HSE06 on r2SCAN+rVV10 geometries gives a parallel bilayer of WSi2N4 in AbBcBbA BcCaCcB stacking (at -2% biaxial strain, sites lettered from the bottom, anions in capitals) (remark: not checked against measurements) a mean electrostatic potential at the upper layer's atoms minus the lower's of 99.8 mV.